Calculated properties

[HSE06 on r²SCAN geometries] low-density amorphous InGaZnO4 (5.53 g/cm³), O atom (neighbours Ga at 1.82 Å (which has 4 O), Zn at 1.94 Å (4 O), In at 2.07 Å (4 O); 3.28 Å from the defect) at an O vacancy (charge +1; the missing O was bonded to 2 In and 1 Ga; nearest metals Ga at 1.9 Å, In at 1.9 Å, In at 2.5 Å, Zn at 3.2 Å and In at 3.5 Å) (remark: a learned potential made the glass; this form is never the stable one in HSE06): net s spin on the atom (in its PAW sphere) = 0.004 electrons, net p spin on the atom (in its PAW sphere) = 0.044 electrons
[transition-state theory on RPBE//r²SCAN+rVV10] amorphous Si3N4 with 4.3 F and 4.3 NH per nm², etch step (*N)2SiF2 + H2O(g) → (*N)SiF2(OH) + *NH (H2O breaking the Si-N back bond; once the site has reacted with 1 HF), Si site, starting bonds (Å): F 1.58, F 1.58, N 1.73, N 1.74, cell 1.16 nm² (remark: r2SCAN+rVV10 missed its lab check on barriers; its edge-sharing tetrahedra may be unusually reactive; one patch of a glass that a learned potential made; one site of one small amorphous model; the surface is metastable, as it has a lower form): log10 of the rate of crossing the barrier in s⁻¹ (from the gas at 1 Torr, per free site, 25 °C) = -20.7, log10 of the rate of crossing the barrier in s⁻¹ (from the gas at 1 Torr, per free site, 250 °C) = -11.0, log10 of the rate of crossing the barrier in s⁻¹ (from the gas at 1 Torr, per free site, 600 °C) = -5.7, log10 of the rate constant of crossing the barrier in s⁻¹ (from the adsorbed state, 25 °C) = -12.8
[rev-vdW-DF2//r²SCAN+rVV10] amorphous Al2O3 with 7.2 OH per nm², reaction O-H* + Ru(tmm)(CO)3 → O-Ru(CO)3(tmm·H)* (Ru(tmm)(CO)3 = tricarbonyl(trimethylenemethane)ruthenium) at a full inhibitor layer of acetylacetone (enol) (bound by Hacac + OH* → C5H7O2* + H2O; 3.6 per nm²), less one molecule per cell,, 1.11 nm² cell (remark: not checked against measurements; one patch of a glass that a learned potential made; the slab has a lower form): reaction energy (from the separated reactants to the adsorbed products) = 0.53 eV
[r2SCAN] 4H-silicon carbide, Ta_{i}, total magnetization (μB): 1 for q = +4, 0 for q = +3 (remark: the same atoms are lower as another defect; an unsure charge correction; one charge would lose its carrier to a band; such barriers missed their lab check, and real ones can be far lower): classical capture barrier from the configuration-coordinate curves (hole capture at charge +3) = 0.16 eV, Marcus capture barrier (hole capture at charge +3) = 0.16 eV
[r²SCAN ΔSCF on r²SCAN+rVV10 geometries] adsorbate-free Ir(111), Cl atom (bonded to Zr, and to Ir of the surface; one of 3 alike) of intact adsorbed ZrCl4, θ = 0.98 nm⁻² (remark: its lab check passed, but had no case like this): core-level Cl 2p3/2 binding energy (from the Fermi level, calibrated to one measured line) = 198.26 eV
[transition-state theory on optB88-vdW//r²SCAN+rVV10] bare Ru(0001), reaction Ru(tmm)(CO)3 → Ru(tmm)(CO)2* + CO* (Ru(tmm)(CO)3 = tricarbonyl(trimethylenemethane)ruthenium) at a full inhibitor layer of benzenethiol (bound by PhSH → C6H5* + S* + ½ H2; 1.9 per nm²), 1.57 nm² cell, gas at 10 Pa (remark: not checked against measurements; from a constrained structure, not a true saddle; the inhibitors move aside, over an unknown barrier; the top may be a constrained point on the way into the layer; with estimated vibrations): log10 of the net rate per site in s⁻¹, ignoring competing reactions (150 °C) = -4.1, log10 of the net rate per site in s⁻¹, ignoring competing reactions (250 °C) = -3.5, log10 of the net rate per site in s⁻¹, ignoring competing reactions (350 °C) = -3.1
[r2SCAN] monoclinic hafnium oxide [P2_1/c], H_{i}-C_{O} pair, at the O site with 3 Hf neighbors (average distance 2.08 Å), spin moment 0 μB in the +1 charge state and 1 μB in the 0 charge state (remark: it has rearranged away from the named sites; a lower electronic state was found; one charge is never the lowest (negative U); from an extrapolated curve; such values missed their lab check): relaxation energy (charge 0, from the geometry of charge +1) = 3.32 eV
[HSE06 on r²SCAN geometries] a-InGaZnO (In:Ga:Zn = 5:1:3), Ga atom (bonded to 4 O; 2.79 Å from the defect) at an O vacancy (charge 0; the missing O was bonded to 2 In, 1 Ga and 1 Zn; nearest metals In at 1.6 Å, In at 2.0 Å, Zn at 2.5 Å, Ga at 2.8 Å and Zn at 3.6 Å) (remark: such values missed their lab check; a learned potential made the glass): quadrupole coupling C_Q of ⁷¹Ga = 18.1 MHz
[r2SCAN] Σ53 (6-41)[11-2] symmetric tilt grain boundary in bcc W (remark: not checked against measurements): work of separation = 4.91 J/m²
[transition-state theory on ωB97M-V//r²SCAN+rVV10 with a CCSD(T) cluster correction] Cl-passivated Si(001)-(2×1), reaction GeH4(g) + Cl* → GeH3* + HCl(g) (exchange with a surface group; the two bonds swap partners) at a surface Si atom, 2.36 nm² slab cell (remark: not checked against measurements): log10 of the rate of crossing the barrier in s⁻¹ (from the gas at 1 Torr, per free site, 400 °C) = -11.0, log10 of the rate of crossing the barrier in s⁻¹ (from the gas at 1 Torr, per free site, 600 °C) = -7.7, log10 of the rate of crossing the barrier in s⁻¹ (from the gas at 1 Torr, per free site, 800 °C) = -5.6, log10 of the rate of crossing the barrier in s⁻¹ (from the gas at 1 Torr, per free site, 1000 °C) = -4.1
[optB88-vdW//rev-vdW-DF2] reaction Ru(chd)(CO)* → Ru(chd)* + CO* on Ru/Si-terminated CsCl-type RuSi(110), chd: 1,3-cyclohexadiene (remark: this method puts whole depositions too far uphill): reaction energy (each species adsorbed separately) = 0.14 eV
[B2GP-PLYP-D3(BJ)//ωB97X-D3(BJ)] gaseous Ni(CO)2(CNMe), name: dicarbonyl(methyl isocyanide)nickel (remark: not checked against measurements): vertical electron affinity = -0.04 eV, adiabatic electron affinity = 0.52 eV, anion vertical detachment energy = 1.02 eV
[a collision-limit estimate on PBE0-D3(BJ)] gas-phase reaction SeMe(SiH3) → SeMe + SiH3 (remark: not checked against measurements): log10 of an upper bound on the high-pressure rate constant in s⁻¹ (200 °C) = -15.6, log10 of an upper bound on the high-pressure rate constant in s⁻¹ (300 °C) = -9.9, log10 of an upper bound on the high-pressure rate constant in s⁻¹ (400 °C) = -5.8
[LAK on r²SCAN geometries] amorphous In-Ga oxide (In:Ga = 1:1), In atom (neighbours O at 2.07, 2.12, 2.15, 2.20 and 2.34 Å; nearest metal Ga at 2.93 Å; 2.23 Å from the defect) at an O vacancy (charge +1; the missing O was bonded to 3 In and 1 Ga; nearest metals In at 2.1 Å, In at 2.2 Å, In at 2.5 Å, Ga at 3.2 Å and Ga at 3.2 Å) (remark: a learned potential made the glass; this form is never the stable one in HSE06): net s spin on the atom (in its PAW sphere) = 0.027 electrons, net p spin on the atom (in its PAW sphere) = 0.021 electrons, net d spin on the atom (in its PAW sphere) = 0.007 electrons
[scalar-relativistic r²SCAN] an isolated pair of neutral F and Bi atoms, lowest electronic state found: highest occupied orbital energy (0.25 Å apart) = -2.39 eV, highest occupied orbital energy (0.3 Å apart) = -2.59 eV, highest occupied orbital energy (0.35 Å apart) = -3.77 eV, highest occupied orbital energy (0.4 Å apart) = -3.74 eV, highest occupied orbital energy (0.45 Å apart) = -4.03 eV, highest occupied orbital energy (0.5 Å apart) = -4.68 eV
[r²SCAN on r²SCAN+rVV10 geometries] Mo(110) surface with a 1/2 ML (2×1) oxygen overlayer in threefold sites, O atom (in CO; bonded to C) of reacted tricarbonyl(1,3-cyclohexadiene)ruthenium (split into C8H8O2Ru (on Mo and O) and CO (on Mo)), θ = 0.89 nm⁻² (remark: other products may be lower): Bader charge of O (ground state) = -1.14 e, Bader charge of O (with the core hole, counting its charge) = -0.75 e, adsorbate's gain of Bader electrons with the core hole (which overstates the charge transfer) = 1.00